crystal; symmetry; functional; remark; maximum zone-center phonon frequency (no LO-TO splitting) [cm⁻¹]
MgCu2SiSe4; I-42m, No. 121; PET-OMat-S (machine-learned potential); without LO-TO splitting; 396
La4Zn2O; I4/mmm, No. 139; GGA-PBEsol; without LO-TO splitting; 340
MgSc2SnO6; P-3m1, No. 164; rigid-ion Morse (force field); without LO-TO splitting; 903
NiAs-type NiPo; -; PET-MAD-S 1.6 (machine-learned potential); without LO-TO splitting; 158
SrPdAgSi2; I-4m2, No. 119; GGA-PBEsol; without LO-TO splitting; 361
InSnI3; C2/m, No. 12; PET-OMAD-S+D3(BJ) (machine-learned potential); "doubtful: it relaxed to a cell whose proportions differ from the given one's by over 8%; without LO-TO splitting"; 131
Y4RuPt3; P4/mmm, No. 123; PET-OMat-S (machine-learned potential); without LO-TO splitting; 202
ZrMo2SiC4; P3m1, No. 156; PET-OMat-S (machine-learned potential); without LO-TO splitting; 735
ScIrCoIn; F-43m, No. 216; GGA-PBEsol; without LO-TO splitting; 254
RhPoBr; C2/m, No. 12; rVV10; without LO-TO splitting; 198
Pt2ZnGe2; P-3m1, No. 164; GGA-PBEsol; without LO-TO splitting; 207
Fr2BiF6; P-3m1, No. 164; PET-MAD-S 1.6 (machine-learned potential); without LO-TO splitting; 432